Simulation summary

Formula; Symmetry; Functional; Computed band gap [eV]
RbCo4O8; I4/m; r2SCAN; 0.0
Mo2ScRbO8; P-3m1, No. 164; HSE06; 5.2